DFT results

Task: estimate the revPBE result for Cd2SeS (P-4m2).
Answer: energy relative to the composition-weighted average of CdS and CdSe in their F-43m forms 6.179 meV/atom